| Formula | Symmetry | System | Functional | Remark | Result |
|---|---|---|---|---|---|
| TaW6 | I4/mmm | - | DFT-PBEsol | - | density of states within about 0.2 eV of the Fermi level 0.349 states/eV per atom |
| Mg2Au9Ag | P4/mmm, no. 123 | V_Ag^{0}, supercell size: 48 atoms | OFR2 | - | density of states within about 0.4 eV of the Fermi level 0.300 states/eV per atom |
| BeCd2ZnS4 | R3m, no. 160 | (11-20) face, 9.6 Å thin film | vdW-DF2 | - | electron affinity 4.49 eV |
| La2PtAl | R3m, no. 160 | (11-20) face, 9.1 Å thin film | r²SCAN+rVV10 | - | surface energy 1.26 J/m² |
| ZrPtGa2 | Pnma, no. 62 | (001) face, 4.9 Å thin film | DFT (r2SCAN) | - | work function 4.46 eV |
| Fe5Pt2Pd2Ni | P4mm, no. 99 | - | hybrid DFT (HSE06) | - | calculated band gap 0.00 eV |
| ScTe3 | - | V_Sc^{0} in a sheet, supercell size: 32 atoms | DFT (r2SCAN) | doubtful | density of states within about 0.4 eV of the Fermi level 0.401 states/eV per atom |
| TiV | P4/nmm, no. 129 | - | MACE-MPA-0 (machine-learned potential) | - | energy of formation 0.04 eV per atom |
| HfZr4Zn3 | P4/mmm, no. 123 | Ta_Zr (next to 4 Hf, 4 Zn and 4 Zr), substitution level 1/16 | DFT (r2SCAN) | - | change in volume per atom -0.996 % |
| CaCo2P2 | I4/mmm, no. 139 | (100) face, 7.6 Å thin film | DFT-PBEsol | - | work function 4.15 eV |
| BaPd6Sb4 | P-6m2, no. 187 | As_Sb (9-fold site), substitution level 1/12 | DFT (r2SCAN) | - | substitution energy 0.42 eV |
| NbCoCuIn | F-43m | (110) surface, 8.7 Å film | SCAN+rVV10 | doubtful: it includes the strain energy of another functional's geometry | surface energy 2.01 J/m² |
| ScAlN2 | P-4m2, no. 115 | - | DFT (r2SCAN) | - | bulk modulus 174 GPa |
| Fe6GeSi | P4/mmm, no. 123 | C_i^{0}, 32-atom cell, chemical potentials of the pure elements | DFT-PBEsol | - | defect formation energy 0.25 eV |
| LaFeSn3 | I4mm, no. 107 | Ni_Fe, substitution level 1/5 | DFT-PBEsol | - | substitution energy -0.79 eV |
| ScZrP2 | P4/mmm, no. 123 | - | DFT (r2SCAN) | - | energy of formation -1.64 eV per atom |